Simulation summary

Within HSE06 on r2SCAN geometries, an In atom (bonded to 6 O; 2.80 Å from the defect) at interstitial H (charge +1; as a hydroxyl; nearest metals Zn at 2.4 Å, Zn at 2.4 Å, In at 2.7 Å, In at 2.7 Å and In at 2.7 Å) in low-density amorphous structure of InGaZnO4 at 5.24 grams per cubic centimetre (remark: such values missed their lab check, which had only other elements; a learned potential made the glass) is found to have a C_Q (e²qQ/h) of ¹¹⁵In of -228 MHz.